First-principles data

Crystal	Symmetry	System	Method	Remark	Result
GaSb (gallium antimonide)	F-43m, No. 216	knocked-on antimony atom, bonded to 4 Ga, 144-atom cell at 0 K, kicked along [0.32 -0.48 1], 26° from pointing at a bonded neighbour, on a line that passes 1.2 Å from the Ga atom 2.4 Å ahead	r2SCAN molecular dynamics	not checked against measurements	stored energy E_stored of the relaxed displacement damage from a primary knock-on atom of 11.9 eV 4.07 eV
WS2	-	recoiling S atom, 2H polytype, bonded to 3 W, 150-atom cell at 0 K, at r2SCAN+rVV10's lattice, kicked along [-1 0.04 0.96 0.42], 4° from pointing at a bonded neighbour, on a line that passes 0.2 Å from the W atom 2.4 Å ahead, one trajectory after a recoil of 17.2 eV	HSE06 on r2SCAN geometries	not checked against measurements	E_stored (relaxed defect configuration) 6.65 eV